Computed values

1. CdHgZn2Te4 (space group Cm): r2SCAN volume 31.8 Å³ per atom